InAl$_{3}$P$_{4}$ (P$\bar{4}$3m, No. 215), Pt$_\text{Al}$, ordered phase of the alloy; r2SCAN with HSE06 band edges (remark: spin-orbit coupling matters here, and is left out; less sure for a partly filled d or f shell; the host's gap may be too narrow); transition level above valence band (+1/0): 0.78 eV; transition level below conduction band (+1/0): 1.62 eV; transition level above valence band (0/-1): 1.36 eV; transition level below conduction band (0/-1): 1.04 eV; transition level above valence band (-1/-2): 1.99 eV; transition level below conduction band (-1/-2): 0.42 eV
gas-phase dissociative ionization e⁻ + ScCl2(OSiMe3) → ScCl2 + OSiMe3⁺ (rearranged) + 2 e⁻; CCSD(T)//ωB97X-D3(BJ) (remark: not checked against measurements); thermochemical threshold energy at 0 K: 12.31 eV
one Kr atom on free-standing graphene with a 16-atom hole (four rings, fused as in pyrene) whose 10 rim atoms are replaced by O; rev-vdW-DF2 on r2SCAN+rVV10 geometries (remark: r2SCAN+rVV10 missed its lab check on the few such cases measured); adsorption energy (in its physisorption well, negative if bound): -0.105 eV
unsupported 5-cation-layer HfO$_{2}$ (111) slab cleaved from the cubic Fm-3m phase, O → NH substitution, 2 per 44 Å² on each side; LDA on r2SCAN+rVV10 geometries (remark: not checked against measurements); energy of the crystal that it was cut from relative to the bulk monoclinic (P21/c) phase: 166.0 meV per cation
intact Si–N bond near the interface between Si$_{4}$O$_{5}$N$_{2}$ and Si(001), 0.9 Å into the Si from interface 1, total charge 0, reaction: Si-N + H2 → Si-H + H-N; r²SCAN (remark: one path at one site in one model; not checked against measurements); energy of the initial state relative to the neutral site alone and H2 in the gas: 1.60 eV; energy of the transition state relative to the neutral site alone and H2 in the gas: 3.05 eV; energy of the final state relative to the neutral site alone and H2 in the gas: 0.88 eV
near-interfacial P_Si defect with H incorporated in SiO$_{2}$-on-Si(001), 3.7 Å from interface 1 on the Si side; HSE (remark: one site in one model; its depth differs with its charge; not checked against measurements); binding energy (positive if bound) relative to interstitial H 7.1 Å into the Si (Fermi level at the VBM of Si): -0.19 eV
α-cristobalite SiO$_{2}$(101) at a hydroxyl coverage of 4.9 nm⁻² (one OH per silanol Si), reaction O-Si(SiCl3)Cl2* + H2 → O-SiH(SiCl3)Cl* + HCl (co-reactant's ligand exchange; following O-H* + Si2Cl6 → O-Si(SiCl3)Cl2* + HCl; the grafted Si is bonded to one O of the surface; SiCl3 = trichlorosilyl), 1.63 nm² supercell; r2SCAN+rVV10; calculated gap of the thin slab with its surface states (before the step): 6.01 eV; calculated gap of the thin slab with its surface states (at the transition state): 4.78 eV; calculated gap of the thin slab with its surface states (after the step, with any gaseous product gone): 5.73 eV
an extra Mn atom in organosilicate glass (SiCOH) with CH2 as a quarter of its bridges, charge +1, mean over cells; DD-PBE0 on r2SCAN geometries (remark: not checked against measurements; the glass is a bond-switching model; a lower path may be missing); barrier to migrate 10 Å from its lowest site: 0.94 eV